First-principles data

With r²SCANh, we obtain for tetragonal lead zirconate [P4mm] a calculated E$_{g}$ of 3.21 eV. With GFN1-xTB (tight binding), we obtain for tetragonal ordered Zr$_{0.25}$Ti$_{0.75}$O$_{2}$ [P$\bar{4}$m2] (-1.2% biaxial strain parallel to (001)) an atomic volume of 10.9 A^3/atom.